DFT results

the second intermediate in the aqueous cleavage of the Si-O bond of Si(CH=CH2)(OH)2-OSiH3 (a cluster model of a low-k film or a silane's monolayer) by HF (3 further explicit waters, etchant at 1 mol/L, associative path; at this point: adduct) was studied in B3LYP-D4/C-PCM, where its Si-O distance (bond to the leaving group) equals 1.938 Å, its Si-F distance (new bond) equals 1.709 Å and its angle between the new bond and the bond to the leaving group equals 174 degrees.
SiHBr2(a) → SiHBr(a) + Br(a) on the Si-terminated (112) face of the tetragonal polymorph of MoSi2 was studied in optB88-vdW//rev-vdW-DF2 (remark: not checked against measurements), where its reaction energy (each species adsorbed separately) equals -0.36 eV.
cleavage of the Zn(NH2)–NH2 bond in gas-phase Zn(NH2)2 was studied in r2SCAN-D4//ωB97X-D3(BJ) (remark: not checked against measurements), where its bond dissociation energy at 0 K equals 3.44 eV.
the copper–cesium neutral-atom pair in isolation (lowest state found, φ defined by V(r) = (Z_1Z_2e²/4πε_0r)φ(r)) was studied in scalar-relativistic r2SCAN (remark: not checked against measurements), where its screening function (0.8 Å apart) equals 0.0154, its screening function (0.9 Å apart) equals 0.0104, its screening function (1 Å apart) equals 0.00707, its screening function (1.1 Å apart) equals 0.00486, its screening function (1.2 Å apart) equals 0.00339 and its screening function (1.3 Å apart) equals 0.00237.
Within r²SCAN, an O atom (bonded to 1 Ga and 3 Zn; 2.96 Å from the defect) at interstitial H (charge -1; as H on metal; nearest metals Zn at 1.7 Å, Zn at 1.7 Å, Zn at 2.8 Å, Ga at 2.8 Å and Zn at 3.1 Å) in amorphous gallium-zinc oxide (1:2 Ga:Zn) (remark: not checked against measurements; a learned potential made the glass; usually not the lowest form at this charge; without the cell's charged background, about 0.2 eV higher per unit of positive charge; with the core hole its sign may differ) is found to have an initial-state O 1s binding-energy shift (relative to its element's mean in the defect-free film) of -0.26 eV and an initial-state O 1s binding-energy shift (relative to the same atom without the defect) of 0.02 eV.
gaseous BMeBr⁺ (singlet, cation of: bromo(methyl)boron) was studied in ωB97X-D3(BJ), where its B-C distance equals 1.486 Å, its B-Br distance equals 1.758 Å and its Br-B-C angle equals 180 degrees.
An O atom (bonded to 1 In, 1 Ga and 2 Zn; 2.81 Å from the defect) at interstitial H (charge -1; as H on metal; nearest metals In at 1.8 Å, Ga at 2.6 Å, Zn at 2.7 Å, Zn at 2.7 Å and In at 2.7 Å) in amorphous 2:1:1 indium-gallium-zinc oxide was studied in HSE06 on r2SCAN geometries (remark: such values missed their lab check; a learned potential made the glass; usually not the lowest form at this charge; includes a lasting rearrangement of the glass), where its quadrupole coupling C_Q of ¹⁷O equals 1.91 MHz.
the aqueous half-reaction [SnCl4(OH)2]²⁻ + 2 H⁺ + 2 e⁻ ⇌ [SnCl4]²⁻ + 2 H2O was studied in DLPNO-CCSD(T)/CBS//B3LYP-D4 plus ωB97M-V/SMD solvation with no outer waters (remark: the same calculation in ωB97M-V/SMD missed its lab check; the method's mean absolute error on like measurements is 0.29 V), where its standard reduction potential vs SHE equals 0.26 V.
As_{Hf} in m-hafnium dioxide (M_tot = 1 μ_B at q = 0, M_tot = 0 μ_B at q = -1) was studied in DD-r2SCAN (remark: one charge is never the lowest (negative U); the host also self-traps holes; such values missed their lab check), where its vertical emission energy if radiative (hole capture at charge -1) equals 1.26 eV and its vertical photoionization energy (hole release from charge 0) equals 3.62 eV.
Within scalar-relativistic r2SCAN, the arsenic–tungsten neutral-atom pair in isolation (spin treatment: unrestricted, state: lowest found) (remark: spin-contaminated, so the true ground state's may differ) is found to have a net number of unpaired spins (1.2 Å apart) of 1 and a net number of unpaired spins (2.2 Å apart) of 3.
Within r2SCAN+rVV10, tetragonal Hf0.25Zr0.75O2:Ce (P42/nmc, Ce at 6.25% of cations) (cell and ions relaxed to zero stress, single Zr23Hf7Ce2O64 SQS cell) is found to have an effective coordination number of O of 3.4 and a mean bond length of O of 2.162 Å.
Within harmonic transition-state theory on r2SCAN+rVV10//rev-vdW-DF2, CH3C(O)NCH(a) → CH3C(O)N(a) + CH(a) on the nickel (111) surface (remark: the same calculation in rev-vdW-DF2 missed its lab check on barriers) is found to have a log10 of the forward rate constant in s⁻¹ (200 °C) of 2.6, a log10 of the forward rate constant in s⁻¹ (300 °C) of 4.5, a log10 of the forward rate constant in s⁻¹ (400 °C) of 5.7 and a log10 of the backward rate constant in s⁻¹ (300 °C, per site at unit coverages) of 0.4.
thermal ALD of RhSi on Si-terminated MnP-type RhSi(011) (axes b < a < c) from Rh(Me-amd)(CO)2, then SiH2Cl2 (doses: 10 Pa for 2 s then 100 Pa for 10 s, with 5 s purges, Me-amd: N,N'-dimethylacetamidinate) was studied in a mean-field microkinetic model on rev-vdW-DF2 (worse than guessing on published processes) (remark: this model missed its lab check; growth from the precursor alone may be false; the precursor already loosens a ligand as it lands; the model has no sink for the precursor's carbon, so any that stays limits growth; some by-products' volatility is assumed; by-products leave only because the model's crowding weakens their binding; unlimited, CVD-like growth from an endless supply of gas, off the film's composition, with solid C favoured), where its net Rh growth per cycle (200 °C) equals 3.5 atoms/nm², its net Si growth per cycle (200 °C) equals 0.15 atoms/nm², its net Rh growth per cycle (300 °C) equals 380 atoms/nm², its net Si growth per cycle (300 °C) equals 4.2 atoms/nm², its net Rh growth per cycle (400 °C) equals 14000 atoms/nm² and its net Si growth per cycle (400 °C) equals 35 atoms/nm².
Ni at the (10-12)[1-210] symmetric tilt grain boundary in hcp Ru (1.46 solute atoms per nm²) was studied in PBEsol (remark: the same calculation in r2SCAN missed its lab check), where its segregation energy from its most stable site in bulk Ru (negative if bound) (most stable site) equals -0.58 eV.
the gas-phase reaction SnCl4 + H2S → SnCl3(SH) + HCl was studied in ωB97M-V//PBE0-D3(BJ) (remark: not checked against measurements), where its reaction enthalpy at 298 K equals 17.8 kJ/mol, its Gibbs energy of reaction at 298 K and 1 bar equals 13 kJ/mol, its Gibbs energy of reaction at 500 K and 1 bar equals 9 kJ/mol and its Gibbs energy of reaction at 700 K and 1 bar equals 6 kJ/mol.
Ir on Al's site in alpha-Al2O3 (space group R-3c) (charge 0, atom: O with 3 Al at 1.84 to 2.02 Å and 1 Ir at 2.04 Å, 2.0 Å from the defect) was studied in PBEsol ΔSCF on r2SCAN geometries (remark: such values missed their lab check), where its core-level O 1s binding-energy shift (relative to the perfect crystal) equals 0.22 eV.
wurtzite-structure AlN containing 8.33 at.% zinc and 8.33 at.% hafnium relative to total cations ((0001) film, +2% epitaxial strain, one Al40Zn4Hf4N48 SQS supercell, single-domain state) was studied in LDA (remark: not checked against measurements), where its piezoelectric constant e33 equals 2.45 C/m², its piezoelectric constant e31 equals -0.62 C/m², its piezoelectric constant e15 equals -0.22 C/m² and its piezoelectric constant e31,f of a clamped film equals -1.78 C/m².
A surface Ga atom (bonded to 4 O, and to N of the adsorbate; 1.7 Å below the adsorbate-free surface's top heavy atom) beside intact adsorbed HfCp(NMe2)3 on clean surface of InGaZnO4 in the amorphous phase (areal coverage of 0.86 per square nanometer) was studied in HSE06 ΔSCF on r2SCAN+rVV10 geometries (remark: its lab check passed, but had no case like this; one small patch, and a learned potential made the glass), where its core-level Ga 2p3/2 binding-energy shift (relative to the substrate's own line) equals -0.19 eV.
6.25 cat.% Al + 6.25 cat.% Y co-doped tetragonal HfO2 (P42/nmc) with compensating O vacancies on 3.12% of O sites (cell and ions relaxed to zero stress, single Hf28Al2Y2O62 SQS cell) was studied in r2SCAN+rVV10 (remark: the tetragonal cell is distorted, and is tetragonal only on average), where its effective coordination number of Al equals 4.3, its mean bond length of Al equals 1.831 Å, its effective coordination number of Hf equals 6.6, its mean bond length of Hf equals 2.128 Å, its effective coordination number of Y equals 6.8 and its mean bond length of Y equals 2.311 Å.
The model's 21 Si atoms bonded to four O in the amorphous SiO2 in a stack of nitrided SiO2/Si(001) was studied in PBEsol on HSE06 geometries (remark: atoms' shifts narrowly missed their lab check; one small model of the interface; the frozen core made Si's shifts 12% too large in test molecules; includes this model's interface dipole), where its mean initial-state Si 2p binding-energy shift (relative to the mean line inside the Si) equals 1.46 eV, its lowest initial-state Si 2p binding-energy shift (relative to the mean line inside the Si) equals 1.16 eV and its highest initial-state Si 2p binding-energy shift (relative to the mean line inside the Si) equals 1.65 eV.
LiAg2Ge (space group Fm-3m) (r2SCAN structure) was studied in HSE06 + Boltzmann transport with a constant mean free path (remark: the same calculation in r2SCAN missed its lab check), where its ordinary weak-field Hall coefficient at 295 K (negative if electron-like) equals 2.06 ×10⁻¹⁰ m³/C.
the reactant complex of the gas-phase ligand exchange SiH(N(CH3)2)3 + AlH3 → SiH2(N(CH3)2)2 + AlH2(N(CH3)2) (singlet spin state) was studied in PBE0-D3(BJ)//ωB97X-D3(BJ) (remark: not checked against measurements), where its enthalpy at 298 K relative to the separated reactants equals -112.2 kJ/mol.
C_{Si}–Na_{i} in alpha-quartz silicon dioxide (space group P3221, No. 154) (charge +1, C1 symmetry, local vibrational mode: the 5th highest of 5, in a phonon gap) was studied in r²SCAN (remark: may lie within the host's longitudinal optical band), where its share of the mode's kinetic energy (on the defect's C) equals 0.17, its share of the mode's kinetic energy (on an O 1.36 Å from the defect's C) equals 0.15, its share of the mode's kinetic energy (on an O 1.37 Å from the defect's C) equals 0.14, its share of the mode's kinetic energy (on a nearby Si, the higher in share of 2 such) equals 0.12, its share of the mode's kinetic energy (on an O 1.41 Å from the defect's C) equals 0.11 and its share of the mode's kinetic energy (on an O 1.42 Å from the defect's C) equals 0.10.
An O atom (bonded to 2 In and 1 Ga at 1.85 to 2.24 Å) in amorphous 2:2:1 indium-gallium-zinc oxide (defect-free quenched configuration #1) was studied in HSE06 on r2SCAN geometries (remark: such values missed their lab check; a learned potential made the glass), where its quadrupole coupling C_Q of ¹⁷O equals 5.10 MHz.
Within detailed balance with unit sticking on RPBE//rev-vdW-DF2, SiH3CH3 adsorbed on Co/Si-terminated CoSi(100) (remark: the same calculation in rev-vdW-DF2 missed its lab check on binding energies) is found to have a log10 of the desorption rate constant in s⁻¹ (200 °C) of 11.3, a log10 of the desorption rate constant in s⁻¹ (300 °C) of 12.2 and a log10 of the desorption rate constant in s⁻¹ (400 °C) of 12.7.
O_{i} in Ru2Al3 (space group I4/mmm, No. 139) (p(O2) = 1 bar, compound formation neglected) was studied in r²SCAN (remark: not checked against measurements; beyond the dilute limit, so only a formal value), where its log10 of the solubility in O atoms per host atom (100 °C) equals 11.0, its log10 of the solubility in O atoms per host atom (400 °C) equals 4.1 and its log10 of the solubility in O atoms per host atom (800 °C) equals 0.9.
the reaction of gaseous RuH2(PF3)4 with 6 Al(C2H5)3(g) to give solid RuAl6, 4 PF3(g), 18 C2H4(g) and 10 H2(g) was studied in CCSD(T) with measured sublimation enthalpies and rev-vdW-DF2's formation energy of the solid, where its reaction enthalpy at 298 K equals 13.75 eV.
Within r²SCAN, tin-doped wurtzite Zn0.67Mg0.33O (2.08% of the cation sites) with 2.08% compensating cation vacancies (cell and ions relaxed to zero stress, single Zn30Mg16SnO48 SQS cell) (remark: not checked against measurements; linear only in small strains; functionals disagree widely) is found to have an electromechanical coupling kt² of 24.4 %.
one additional N atom incorporated in an amorphous Ta2N matrix (mean across supercells) was studied in r2SCAN on a learned potential's geometries (remark: exchange with the host's own atoms wasn't searched, and may be easier; a learned potential made the glass), where its mean hop length along the easiest endless path equals 1.6 Å.
the substitution step from [B(OH)4]⁻ to [B(C2H3O2)(OH)3]⁻ in water (C2H4O2 consumed, H2O released) (ligand, in any protonation state: acetate) was studied in DLPNO-CCSD(T)/CBS//B3LYP-D4 plus ωB97M-V/SMD solvation with no outer waters (remark: not checked against measurements, and ωB97M-V/SMD's mean absolute error on binding constants is 8.1 log units), where its log10 of the equilibrium constant at 25 °C equals 3.4.
Within HSE06 on r2SCAN+rVV10 geometries, zirconium-doped wurtzite AlN (18.8% of the cation sites) with 6.25% compensating cation vacancies (cell relaxed to zero stress, single Al36Zr9N48 SQS, all units switched together via the layered hexagonal phase) (remark: not checked against measurements) is found to have a switching barrier of 104.8 meV per formula unit.
Within ωB97X-D3(BJ), gaseous GeHBr⁺ (doublet, cation of: bromogermylene) is found to have a zero-point energy of 0.179 eV.